First-principles data

HSE06+rVV10 on r²SCAN+rVV10 geometries predicts that Al adatom on free-standing single-layer 1H-MoS₂ under 2% biaxial tensile strain, with one S vacancy in the top face and one in the bottom face as close as possible (remark: the same calculation in r2SCAN+rVV10 missed its lab check) has an adsorption energy at the most stable site, relative to the isolated atom (positive = bound) of 3.42 eV, a saddle-point energy for permeation relative to the free atom of -1.71 eV, an energy of the lowest-energy site referenced to the adatom on the pristine sheet of -1.39 eV and a ΔE_TS for passing through the sheet (ref. adatom on pristine sheet) of 0.32 eV.
rev-vdW-DF2//r²SCAN+rVV10 gives the reaction Al* + F* + SiBr4(g) → AlBr* + SiFBr3(g) at a top Al atom (originally bonded to 3 O and 3 F) on (0001) surface of fluorinated α-Al₂O₃, 15.3 F atoms/nm² (surface unit cell of 1.37 nm²) (remark: not checked against measurements) an energy change on ligand uptake of 0.92 eV.
r²SCAN predicts that an O atom (bonded to 4 In at 2.02 to 2.63 Å) in amorphous In-Ga-Zn-O (In:Ga:Zn = 10:1:1) (quenched sample no. 3, free of defects) (remark: such values missed their lab check; a learned potential made the glass) has a ¹⁷O C_Q of 3.34 MHz and a quadrupolar asymmetry of 0.69.
PBE0-D3(BJ)//ωB97X-D3(BJ) gives the ionizing collision of an electron with a free P(O)H₂ molecule producing P(O)H + H⁺ + 2e (remark: not checked against measurements) a thermodynamic threshold energy at 0 K of 15.85 eV.